Within r2SCAN+rVV10 shifted to the HSE06 gap, C<sub>7</sub>H<sub>7</sub>ClN<sub>2</sub> (space group P-1, no. 2) is found to have a zero-frequency electronic refractive index of 1.80, a high-frequency relative permittivity of 3.24, a n at 589 nm of 1.85, an optical anisotropy Δn in the long-wavelength limit of 0.456, an optical anisotropy Δn (589 nm) of 0.514 and an Abbe no. of 22.

Li6Ho(BO3)3 (space group P21/c) was studied in r2SCAN shifted to the HSE06 gap, where its zero-frequency electronic refractive index equals 1.62, its high-frequency relative permittivity equals 2.61, its n at 589 nm equals 1.63, its optical anisotropy Δn in the long-wavelength limit equals 0.055, its optical anisotropy Δn (589 nm) equals 0.056 and its Abbe no. equals 68.

Within r2SCAN shifted to the HSE06 gap, Sr3Cu2Sc2O5Se2 (space group I4/mmm) is found to have a zero-frequency electronic refractive index of 2.27, a high-frequency relative permittivity of 5.15, a n at 589 nm of 2.38, an optical anisotropy Δn in the long-wavelength limit of 0.029, an optical anisotropy Δn (589 nm) of 0.048 and an Abbe no. of 13.

RbK2MnS4 (space group I-42m) was studied in r2SCAN+rVV10 shifted to the HSE06 gap, where its zero-frequency electronic refractive index equals 2.14, its high-frequency relative permittivity equals 4.56, its n at 589 nm equals 2.93, its optical anisotropy Δn in the long-wavelength limit equals 0.061, its optical anisotropy Δn (589 nm) equals 0.593 and its photon energy at which the direct absorption coefficient reaches 1 μm⁻¹ equals 2.08 eV.

Within r2SCAN+rVV10 shifted to the HSE06 gap, FrPb<sub>2</sub>F<sub>5</sub> (space group I4/mmm, no. 139) is found to have a zero-frequency electronic refractive index of 1.82, a high-frequency relative permittivity of 3.31, a n at 589 nm of 1.86, an optical anisotropy Δn in the long-wavelength limit of 0.050, an optical anisotropy Δn (589 nm) of 0.057 and an Abbe no. of 30.

Sr2YMn2AlO7 (space group Ima2) was studied in r2SCAN+U shifted to the HSE06 gap, where its zero-frequency electronic refractive index equals 1.90, its high-frequency relative permittivity equals 3.62, its n at 589 nm equals 1.95, its optical anisotropy Δn in the long-wavelength limit equals 0.031, its optical anisotropy Δn (589 nm) equals 0.034 and its photon energy at which the direct absorption coefficient reaches 1 μm⁻¹ equals 3.47 eV.

Within r2SCAN+U shifted to the HSE06 gap, Na<sub>3</sub>MgCo<sub>2</sub>O<sub>6</sub> (space group C2, no. 5) is found to have a zero-frequency electronic refractive index of 2.17, a high-frequency relative permittivity of 4.69, a n at 589 nm of 2.31, an optical anisotropy Δn in the long-wavelength limit of 0.244, an optical anisotropy Δn (589 nm) of 0.313 and an Abbe no. of 8.9.

LiScNiGe (space group F-43m, no. 216) was studied in r2SCAN shifted to the HSE06 gap, where its zero-frequency electronic refractive index equals 4.31, its high-frequency relative permittivity equals 18.6, its n at 589 nm equals 4.69, its photon energy at which the direct absorption coefficient reaches 1 μm⁻¹ equals 1.29 eV, its calculated optical absorption onset relative to E<sub>g</sub> equals 0.43 eV and its photon energy at which the direct absorption coefficient reaches 10 μm⁻¹ equals 1.33 eV.

Cs<sub>2</sub>CuF<sub>8</sub> (space group C2/m, no. 12) was studied in r2SCAN shifted to the HSE06 gap, where its zero-frequency electronic refractive index equals 1.63, its high-frequency relative permittivity equals 2.67, its n at 589 nm equals 1.74, its optical anisotropy Δn in the long-wavelength limit equals 0.103, its optical anisotropy Δn (589 nm) equals 0.178 and its photon energy at which the direct absorption coefficient reaches 1 μm⁻¹ equals 2.14 eV.

Within r2SCAN+U+rVV10 shifted to the HSE06 gap, TlCo<sub>2</sub>SbCl<sub>8</sub> (space group C2/m, no. 12) is found to have a zero-frequency electronic refractive index of 1.96, a high-frequency relative permittivity of 3.86, a n at 589 nm of 2.04, an optical anisotropy Δn in the long-wavelength limit of 0.058, an optical anisotropy Δn (589 nm) of 0.065 and an Abbe no. of 16.

K2RuF5 (space group C2/m, monoclinic) was studied in r2SCAN shifted to the HSE06 gap, where its zero-frequency electronic refractive index equals 1.55, its high-frequency relative permittivity equals 2.39, its n at 589 nm equals 1.57, its optical anisotropy Δn in the long-wavelength limit equals 0.019, its optical anisotropy Δn (589 nm) equals 0.019 and its photon energy at which the direct absorption coefficient reaches 1 μm⁻¹ equals 3.21 eV.

Within r2SCAN shifted to the HSE06 gap, CsAg2VO4 (space group I-42m) is found to have a zero-frequency electronic refractive index of 2.06, a high-frequency relative permittivity of 4.23, a n at 589 nm of 2.13, an optical anisotropy Δn in the long-wavelength limit of 0.006, an optical anisotropy Δn (589 nm) of 0.018 and an Abbe no. of 18.

LiAgS<sub>4</sub>O<sub>14</sub> (space group P-1, no. 2) was studied in r2SCAN shifted to the HSE06 gap, where its zero-frequency electronic refractive index equals 1.89, its high-frequency relative permittivity equals 3.59, its n at 589 nm equals 2.34, its optical anisotropy Δn in the long-wavelength limit equals 0.555, its optical anisotropy Δn (589 nm) equals 1.280 and its photon energy at which the direct absorption coefficient reaches 1 μm⁻¹ equals 2.34 eV.

Within r2SCAN shifted to the HSE06 gap, K<sub>2</sub>ZrTiO<sub>5</sub> (space group Cmc2<sub>1</sub>, no. 36) is found to have a zero-frequency electronic refractive index of 1.85, a high-frequency relative permittivity of 3.43, a n at 589 nm of 1.89, an optical anisotropy Δn in the long-wavelength limit of 0.016, an optical anisotropy Δn (589 nm) of 0.022 and an Abbe no. of 35.

Within r2SCAN shifted to the HSE06 gap, KSrNb<sub>2</sub>O<sub>6</sub>F (space group Immm, no. 71) is found to have a zero-frequency electronic refractive index of 1.90, a high-frequency relative permittivity of 3.62, a n at 589 nm of 1.95, an optical anisotropy Δn in the long-wavelength limit of 0.020, an optical anisotropy Δn (589 nm) of 0.037 and an Abbe no. of 28.

MgSe<sub>2</sub> (space group Pnnm, no. 58) was studied in r2SCAN shifted to the HSE06 gap, where its zero-frequency electronic refractive index equals 2.49, its high-frequency relative permittivity equals 6.21, its n at 589 nm equals 2.72, its optical anisotropy Δn in the long-wavelength limit equals 0.477, its optical anisotropy Δn (589 nm) equals 0.572 and its photon energy at which the direct absorption coefficient reaches 1 μm⁻¹ equals 2.37 eV.

K<sub>2</sub>BaCr<sub>2</sub>O<sub>8</sub> (space group R-3m, no. 166) was studied in r2SCAN shifted to the HSE06 gap, where its zero-frequency electronic refractive index equals 1.94, its high-frequency relative permittivity equals 3.76, its n at 589 nm equals 2.00, its optical anisotropy Δn in the long-wavelength limit equals 0.013, its optical anisotropy Δn (589 nm) equals 0.016 and its Abbe no. equals 21.

CuAlCr<sub>4</sub>S<sub>8</sub> (space group F-43m, no. 216) was studied in r2SCAN shifted to the HSE06 gap, where its zero-frequency electronic refractive index equals 2.89, its high-frequency relative permittivity equals 8.34, its n at 589 nm equals 3.36, its photon energy at which the direct absorption coefficient reaches 1 μm⁻¹ equals 2.25 eV, its calculated optical absorption onset relative to E<sub>g</sub> equals 0.13 eV and its photon energy at which the direct absorption coefficient reaches 10 μm⁻¹ equals 2.58 eV.

Within r2SCAN shifted to the HSE06 gap, Lu<sub>3</sub>IrO<sub>7</sub> (space group P2<sub>1</sub>/m, no. 11) is found to have a zero-frequency electronic refractive index of 2.41, a high-frequency relative permittivity of 5.82, a n at 589 nm of 2.56, an optical anisotropy Δn in the long-wavelength limit of 0.186, an optical anisotropy Δn (589 nm) of 0.840 and a photon energy at which the direct absorption coefficient reaches 1 μm⁻¹ of 1.84 eV.

Bi2SnS4 (space group R-3m) was studied in r2SCAN+rVV10 shifted to the HSE06 gap, where its zero-frequency electronic refractive index equals 3.89, its high-frequency relative permittivity equals 15.1, its n at 589 nm equals 4.69, its optical anisotropy Δn in the long-wavelength limit equals 0.195, its optical anisotropy Δn (589 nm) equals 0.762 and its photon energy at which the direct absorption coefficient reaches 1 μm⁻¹ equals 1.37 eV.

Na<sub>2</sub>AuH<sub>5</sub> (space group I4mm, no. 107) was studied in r2SCAN shifted to the HSE06 gap, where its zero-frequency electronic refractive index equals 2.00, its high-frequency relative permittivity equals 4.00, its n at 589 nm equals 2.14, its optical anisotropy Δn in the long-wavelength limit equals 0.151, its optical anisotropy Δn (589 nm) equals 0.263 and its photon energy at which the direct absorption coefficient reaches 1 μm⁻¹ equals 2.75 eV.

Within r2SCAN+rVV10 shifted to the HSE06 gap, Cs3Ca2CdBr9 (space group P-3m1) is found to have a zero-frequency electronic refractive index of 1.78, a high-frequency relative permittivity of 3.16, a n at 589 nm of 1.81, an optical anisotropy Δn in the long-wavelength limit of 0.000, an optical anisotropy Δn (589 nm) of 0.000 and an Abbe no. of 32.

Within r2SCAN+rVV10 shifted to the HSE06 gap, C<sub>18</sub>H<sub>16</sub>MnN<sub>5</sub>O<sub>4</sub> (space group P-1, no. 2) is found to have a zero-frequency electronic refractive index of 1.84, a high-frequency relative permittivity of 3.40, a n at 589 nm of 1.91, an optical anisotropy Δn in the long-wavelength limit of 0.339, an optical anisotropy Δn (589 nm) of 0.371 and an Abbe no. of 18.

Within r2SCAN+rVV10 shifted to the HSE06 gap, Sr3SbCl3 (space group Pm-3m) is found to have a zero-frequency electronic refractive index of 2.01, a high-frequency relative permittivity of 4.06, a n at 589 nm of 2.22, a photon energy at which the direct absorption coefficient reaches 1 μm⁻¹ of 2.41 eV, a calculated optical absorption onset relative to E<sub>g</sub> of 0.00 eV and a photon energy at which the direct absorption coefficient reaches 10 μm⁻¹ of 2.79 eV.